Simulation summary

ZnTi₃C₂ MAX phase by r²SCAN -> incompressibility 155 GPa
Li3Sc5O8 (R-3m) by r²SCAN -> volume per atom 10.3 Å³ per atom
orthorhombic ZnCa₃Si₂ (No. 62) by r²SCAN -> volume per atom 24.9 Å³ per atom
rhombohedral IrFe₄ (No. 166) by r2SCAN+rVV10 -> ωp,mid/ωp,max (principal values) 0.98, integrated solar absorptance A_sol of an optically flat surface 38 %, visible light transmission (VLT) at 10 nm film thickness 23 %, negative of the ratio of the real to the imaginary part of the permittivity at 633 nm 0.24, reflectivity at 633 nm 60 %, polarization contrast in reflectance at 633 nm 0 points